Calculated properties

LiScBi₂O₇ [C2], N_O defect (site 3 of 4), with 4.76% nitrogen by GGA-PBE -> total spin magnetic moment of the cell 1.002 μB, largest local magnetic moment (spin contribution) 0.674 μB
MoSiC₂ [P6₃mc], neutral v_Mo defect, 32-site supercell, all Δμ = 0 relative to the elemental phases by r2SCAN meta-GGA (remark: doubtful: it includes the strain energy of another functional's geometry) -> defect formation energy 2.2 eV